Calculated properties

| Compound | Case | Theory | Remark | Result |
|---|---|---|---|---|
| atomic I adlayer on Si-terminated NiSi2(111) | lateral cell area: 1.15 nm² | r2SCAN+rVV10//rev-vdW-DF2 | not checked against measurements | mean formation energy per adsorbate at 0.9 per nm², against I2(g) -1.54 eV; mean formation energy per adsorbate at 1.7 per nm², against I2(g) -1.55 eV; mean formation energy per adsorbate at 2.6 per nm², against I2(g) -1.52 eV; mean formation energy per adsorbate at 3.5 per nm², against I2(g) -1.46 eV; mean formation energy per adsorbate at 4.3 per nm², against I2(g) -1.41 eV; mean formation energy per adsorbate at 5.2 per nm², against I2(g) -1.36 eV |
| an adlayer of OH on Si-terminated CoSi2(111) | 1.12 nm² cell | r2SCAN+rVV10//rev-vdW-DF2 | not checked against measurements; the surface itself rearranges; lies above a mixture of thinner and denser layers in rev-vdW-DF2 | average formation energy per adsorbate at a coverage of 11.7 nm⁻², relative to gas-phase H2O and H2 -1.15 eV |
| an adlayer of NH on Al-terminated θ-CuAl2(001) | 1.46 nm² cell | r2SCAN+rVV10//rev-vdW-DF2 | not checked against measurements; the surface itself rearranges | average formation energy per adsorbate at a coverage of 10.9 nm⁻², relative to gas-phase NH3 and H2 -1.22 eV; average formation energy per adsorbate at a coverage of 11.6 nm⁻², relative to gas-phase NH3 and H2 -1.14 eV; average formation energy per adsorbate at a coverage of 13.0 nm⁻², relative to gas-phase NH3 and H2 -0.95 eV |
| an adlayer of Cp on Al/Ir-terminated IrAl(110) | 1.79 nm² cell | optB88-vdW//rev-vdW-DF2 | not checked against measurements; a forced packing, past saturation | average formation energy per adsorbate at a coverage of 4.5 nm⁻², relative to gas-phase CH4 and H2 5.53 eV |
| atomic C adlayer on Si-terminated NbSi2(10-12) | lateral cell area: 1.53 nm² | optB88-vdW//rev-vdW-DF2 | not checked against measurements; the surface itself rearranges | average formation energy per adsorbate at a coverage of 2.0 nm⁻², relative to gas-phase CH4 and H2 1.79 eV; average formation energy per adsorbate at a coverage of 3.9 nm⁻², relative to gas-phase CH4 and H2 1.97 eV; average formation energy per adsorbate at a coverage of 10.4 nm⁻², relative to gas-phase CH4 and H2 2.14 eV |
| an adlayer of SiF on Si-terminated TaSi2(10-12) | 1.53 nm² cell | RPBE//rev-vdW-DF2 | not checked against measurements; the surface itself rearranges | coverage-dependent average formation energy per adsorbate, θ = 11.8 nm⁻², relative to HF, SiH4 and H2 in the gas phase -0.74 eV; coverage-dependent average formation energy per adsorbate, θ = 13.1 nm⁻², relative to HF, SiH4 and H2 in the gas phase -0.63 eV |
| atomic Al adlayer on Ir(211) | lateral cell area: 1.09 nm² | rev-vdW-DF2 | not checked against measurements; lies above a mixture of thinner and denser layers in rev-vdW-DF2 | average formation energy per adsorbate with respect to solid Al, 9.1 adsorbates/nm² -1.77 eV; average formation energy per adsorbate with respect to solid Al, 11.9 adsorbates/nm² -1.56 eV; average formation energy per adsorbate with respect to solid Al, 12.8 adsorbates/nm² -1.44 eV |
| an adlayer of CH2CHCH2 on Mo(111) | 1.2 nm² cell | rev-vdW-DF2 | a forced packing, past saturation | average formation energy per adsorbate at a coverage of 6.7 nm⁻², relative to gas-phase CH4 and H2 2.61 eV |
| adlayer of RuCp on Ru(10-11) | lateral cell area: 0.93 nm² | rev-vdW-DF2 | not checked against measurements | average formation energy per adsorbate at a coverage of 1.1 nm⁻², relative to bulk Ru and gas-phase CH4 and H2 4.29 eV; average formation energy per adsorbate at a coverage of 2.2 nm⁻², relative to bulk Ru and gas-phase CH4 and H2 4.35 eV; average formation energy per adsorbate at a coverage of 3.2 nm⁻², relative to bulk Ru and gas-phase CH4 and H2 4.43 eV; average formation energy per adsorbate at a coverage of 4.3 nm⁻², relative to bulk Ru and gas-phase CH4 and H2 5.03 eV |
| CN/RuSi(110), CsCl-type, Ru/Si-terminated surface | lateral cell area: 0.97 nm² | RPBE//rev-vdW-DF2 | not checked against measurements; the surface itself rearranges | coverage-dependent average formation energy per adsorbate, θ = 8.2 nm⁻², relative to CH4, NH3 and H2 in the gas phase 3.38 eV |
| CH3C on Si-terminated t-MoSi2(112) | lateral cell area: 1.24 nm² | r2SCAN+rVV10//rev-vdW-DF2 | not checked against measurements; the surface itself rearranges | average formation energy per adsorbate at a coverage of 4.8 nm⁻², relative to gas-phase CH4 and H2 1.73 eV; average formation energy per adsorbate at a coverage of 5.6 nm⁻², relative to gas-phase CH4 and H2 1.80 eV; average formation energy per adsorbate at a coverage of 6.5 nm⁻², relative to gas-phase CH4 and H2 1.89 eV; average formation energy per adsorbate at a coverage of 7.3 nm⁻², relative to gas-phase CH4 and H2 1.98 eV; average formation energy per adsorbate at a coverage of 8.9 nm⁻², relative to gas-phase CH4 and H2 2.24 eV |
| CN* on Si/Ti-terminated Ti5Si3(0001) | lateral cell area: 1.44 nm² | RPBE//rev-vdW-DF2 | not checked against measurements; the surface itself rearranges; at best metastable in rev-vdW-DF2; its magnetic state may differ from rev-vdW-DF2's; the program warned about an electronic state | coverage-dependent average formation energy per adsorbate, θ = 9.7 nm⁻², relative to CH4, NH3 and H2 in the gas phase 2.73 eV |
| layer of I adatoms on ScSi(010) with Sc/Si termination (c < a < b setting) | lateral cell area: 1.16 nm² | r2SCAN+rVV10//rev-vdW-DF2 | not checked against measurements; at best metastable in rev-vdW-DF2; a forced packing, past saturation; the program warned about an electronic state | mean formation energy per adsorbate at 7.7 per nm², against I2(g) -1.96 eV |
| SiH3 adlayer on Si-terminated Mo5Si3(110) | lateral cell area: 1.01 nm² | RPBE//rev-vdW-DF2 | not checked against measurements; at best metastable in rev-vdW-DF2; a forced packing, past saturation | average formation energy per adsorbate at a coverage of 9.9 nm⁻², relative to gas-phase SiH4 and H2 0.60 eV |
| adlayer of TiCp on Si/Ti-terminated C54-TiSi2(131) (axes a < b < c) | lateral cell area: 1.11 nm² | r2SCAN+rVV10//rev-vdW-DF2 | not checked against measurements; at best metastable in rev-vdW-DF2 | average formation energy per adsorbate at a coverage of 5.4 nm⁻², relative to bulk Ti and gas-phase CH4 and H2 5.13 eV |
| CH2CHCH2-covered Si-terminated MnP-type RhSi(011) (cell setting b < a < c) | lateral cell area: 1.58 nm² | rev-vdW-DF2 | not checked against measurements; a forced packing, past saturation | average formation energy per adsorbate at a coverage of 8.2 nm⁻², relative to gas-phase CH4 and H2 3.54 eV |